Simulation summary

Crystal  Symmetry  System  Theory  Result
CN₂Nb₂Ta  P6̄m2, No. 187  -  DFT-r2SCAN  DOS near EF (about ±0.2 eV) 0.392 states/eV per atom; Hill-averaged shear modulus GH 201.8 GPa; Young's modulus (Voigt–Reuss–Hill average) 499.7 GPa; elastic tensor component C11 582.2 GPa; elastic tensor component C12 202.1 GPa; elastic tensor component C13 123.6 GPa
WMoIrCu  Pmm2  -  DFT-PBE  DOS near EF (about ±0.2 eV) 0.681 states/eV per atom; ⟨vF⟩ 4.040 10⁵ m/s
LaPt₅  P6/mmm, No. 191  in the unit cell of LaZn₅  DFT (LDA)  DOS near EF (about ±0.2 eV) 0.704 states/eV per atom
TiAgAl2  P4/mmm  -  DFT-PBEsol  DOS near EF (about ±0.2 eV) 0.484 states/eV per atom; ⟨vF⟩ 4.630 10⁵ m/s; Hill-averaged shear modulus GH 65.45 GPa; Young's modulus (Voigt–Reuss–Hill average) 166.1 GPa; elastic tensor component C11 192.4 GPa; elastic tensor component C12 80.29 GPa